Computed values

* Fe2Co2Al3Si (P4/mmm), +1% uniaxial strain along [001]: DFT-PBEsol calculated band-gap energy 0.00 eV
* In2GeS (Pmn21): DFT-r2SCAN cell parameter a 4.413 angstrom, lattice parameter b 8.603 angstrom, cell length c 5.890 angstrom, density ρ 4.966 g/cc, average distance from each atom to its closest neighbor 2.594 angstrom, d_min(S–first shell) 2.613 angstrom